compound	case	theory	remark	transition level above valence band of 4H-SiC (+2/+1) [eV]	transition level above valence band of 4H-SiC (0/-1) [eV]	transition level above valence band of 4H-SiC (0/-2) [eV]	transition level above valence band of 4H-SiC (-1/-2) [eV]
a Si dangling bond (backed by two C and one N) with P in place of the Si near the interface of nitrided SiO2 on 4H-SiC(11-20)	0.7 Å into the 4H-SiC from interface 2	HSE06	one site in one model; one charge is only metastable; this method missed its lab check	-0.29	3.98	3.85	3.71